Formula; Space group; expt.; Functional; Result
Ca2In2O5; Pnma; -; DFT-r2SCAN; "crystal density 5.07 g cm⁻³; decomposition energy ΔEd (compound minus competing phases) 70 meV per atom; E_coh per atom 4.98 eV atom⁻¹"
LaMg3Sb5Se6S6; Cm; -; DFT-r2SCAN; "crystal density 4.28 g cm⁻³; decomposition energy ΔEd (compound minus competing phases) 46 meV per atom; E_coh per atom 3.51 eV atom⁻¹"
sodium hafnate (Na2HfO3); C2/m; -; DFT-r2SCAN; "crystal density 6.17 g cm⁻³; decomposition energy ΔEd (compound minus competing phases) -100 meV per atom; E_coh per atom 5.69 eV atom⁻¹"
perovskite NaSbO3; Pnma; NaSbO3 (brizziite, R-3): density 4.95 g/cm³ (calculated from X-ray cell); DFT-r2SCAN; "crystal density 5.67 g cm⁻³; decomposition energy ΔEd (compound minus competing phases) 49 meV per atom; E_coh per atom 4.17 eV atom⁻¹"
Ga2Al3SI9; P1; -; DFT-r2SCAN; "crystal density 3.60 g cm⁻³; decomposition energy ΔEd (compound minus competing phases) 18 meV per atom; E_coh per atom 2.76 eV atom⁻¹"
Sc4Rh3Ir; Im-3m; -; DFT-r2SCAN; "crystal density 8.54 g cm⁻³; decomposition energy ΔEd (compound minus competing phases) 2 meV per atom; E_coh per atom 6.04 eV atom⁻¹; density of states at the Fermi energy 0.26 per eV per atom"
TlCuHfTe3; Cmcm; -; r²SCAN+rVV10; "crystal density 8.28 g cm⁻³; decomposition energy ΔEd (compound minus competing phases) -6 meV per atom; E_coh per atom 4.07 eV atom⁻¹"
Ti3Po2O10; C2/c; -; DFT-r2SCAN; "crystal density 6.65 g cm⁻³; decomposition energy ΔEd (compound minus competing phases) 17 meV per atom; E_coh per atom 5.53 eV atom⁻¹"
YAgGe2Te4; R3m; -; DFT-r2SCAN; "crystal density 5.88 g cm⁻³; E_coh per atom 3.51 eV atom⁻¹"
CaTiNiPtBi2; I212121; -; DFT-r2SCAN; "crystal density 9.64 g cm⁻³; decomposition energy ΔEd (compound minus competing phases) 90 meV per atom; E_coh per atom 4.22 eV atom⁻¹"
molybdenum(IV) oxide (MoO2); Fm-3m; MoO2 (P21/c): density 6.47 g/cm³ (given as specific gravity); r²SCAN+U; "crystal density 7.06 g cm⁻³; decomposition energy ΔEd (compound minus competing phases) -121 meV per atom"
silicon ditelluride (SiTe2); P21/c; SiTe2 (CdI2 type, P-3m1): density 4.39 g/cm³ (pycnometry); DFT-r2SCAN; "crystal density 4.58 g cm⁻³; decomposition energy ΔEd (compound minus competing phases) 5 meV per atom; E_coh per atom 3.17 eV atom⁻¹"
Ge3Te2Se6; Cccm; -; r²SCAN+rVV10; "crystal density 4.63 g cm⁻³; decomposition energy ΔEd (compound minus competing phases) 71 meV per atom; E_coh per atom 3.21 eV atom⁻¹; density of states at the Fermi energy 0.07 per eV per atom"
Sn2SbTe2; Pmn21; -; r²SCAN+rVV10; "crystal density 6.44 g cm⁻³; decomposition energy ΔEd (compound minus competing phases) 10 meV per atom; E_coh per atom 3.16 eV atom⁻¹"
Ni4TaNb4Sb3O24; P-1; -; r²SCAN+U; "crystal density 6.27 g cm⁻³; decomposition energy ΔEd (compound minus competing phases) 12 meV per atom"
NdTeCl; P4/nmm; -; DFT-HSE06; "crystal density 6.25 g cm⁻³; decomposition energy ΔEd (compound minus competing phases) 10 meV per atom"
LuSc6Se8; Fm-3m; -; DFT-r2SCAN; "crystal density 5.50 g cm⁻³; decomposition energy ΔEd (compound minus competing phases) 9 meV per atom; E_coh per atom 5.16 eV atom⁻¹; density of states at the Fermi energy 0.44 per eV per atom"
C15 MgZn2; -; MgZn2 (η', distorted Ni2In (B8_2) type, P21/m): density 4.34 g/cm³ (density from lattice constants, precipitate in Al-Zn-Mg alloy, electron diffraction); DFT-r2SCAN; "crystal density 5.36 g cm⁻³; decomposition energy ΔEd (compound minus competing phases) 10 meV per atom; E_coh per atom 1.70 eV atom⁻¹; density of states at the Fermi energy 0.18 per eV per atom"
Ti3Ru3AsP2; P3; -; DFT-r2SCAN; "crystal density 7.65 g cm⁻³; decomposition energy ΔEd (compound minus competing phases) 24 meV per atom; E_coh per atom 5.72 eV atom⁻¹; density of states at the Fermi energy 0.81 per eV per atom"
LiGe; I41/amd; LiGe (I41/a): density 3.75 g/cm³; DFT-r2SCAN; "crystal density 4.21 g cm⁻³; decomposition energy ΔEd (compound minus competing phases) 34 meV per atom; E_coh per atom 3.00 eV atom⁻¹; density of states at the Fermi energy 0.20 per eV per atom"
ZnGa4ON4; R3m; -; DFT-r2SCAN; "crystal density 6.03 g cm⁻³; decomposition energy ΔEd (compound minus competing phases) 13 meV per atom; E_coh per atom 4.32 eV atom⁻¹"
Zn3Ge2Te5; Cm; -; r²SCAN+rVV10; "crystal density 5.70 g cm⁻³; decomposition energy ΔEd (compound minus competing phases) 92 meV per atom; E_coh per atom 2.81 eV atom⁻¹"
NaIn2GaF6; Fm-3m; -; DFT-r2SCAN; "crystal density 4.90 g cm⁻³; E_coh per atom 3.88 eV atom⁻¹"
B3AsSe2; R3m; -; r²SCAN+rVV10; "crystal density 4.78 g cm⁻³; E_coh per atom 4.71 eV atom⁻¹"
BiMnSbO6; P312; -; r²SCAN+rVV10; "crystal density 7.10 g cm⁻³; decomposition energy ΔEd (compound minus competing phases) 10 meV per atom; E_coh per atom 4.62 eV atom⁻¹"
RuIr3BeSi2; Pnma; -; DFT-r2SCAN; "crystal density 14.13 g cm⁻³; decomposition energy ΔEd (compound minus competing phases) 51 meV per atom; E_coh per atom 6.45 eV atom⁻¹; density of states at the Fermi energy 0.19 per eV per atom"
Y5Si2B8; P4/mbm; -; DFT-r2SCAN; "crystal density 4.59 g cm⁻³; decomposition energy ΔEd (compound minus competing phases) -16 meV per atom; E_coh per atom 6.04 eV atom⁻¹; density of states at the Fermi energy 0.29 per eV per atom"
CaGa2Si2As4; R-3m; -; r²SCAN+rVV10; "crystal density 4.35 g cm⁻³; decomposition energy ΔEd (compound minus competing phases) 116 meV per atom; E_coh per atom 3.78 eV atom⁻¹"
Ni5Be4Si2; P-3m1; -; DFT-r2SCAN; "crystal density 5.93 g cm⁻³; decomposition energy ΔEd (compound minus competing phases) 16 meV per atom; E_coh per atom 4.80 eV atom⁻¹; density of states at the Fermi energy 0.45 per eV per atom"
K2SnNb3O9; Pmm2; -; DFT-r2SCAN; "crystal density 5.23 g cm⁻³; decomposition energy ΔEd (compound minus competing phases) 60 meV per atom; E_coh per atom 5.89 eV atom⁻¹; density of states at the Fermi energy 0.19 per eV per atom"
Cu2In3Sn; Fmm2; -; DFT-r2SCAN; "crystal density 8.28 g cm⁻³; E_coh per atom 3.02 eV atom⁻¹; density of states at the Fermi energy 0.295 per eV per atom"
tin ditelluride (SnTe2); P-3m1; -; optB86b-vdW; "crystal density 6.65 g cm⁻³; decomposition energy ΔEd (compound minus competing phases) 67 meV per atom; density of states at the Fermi energy 0.55 per eV per atom"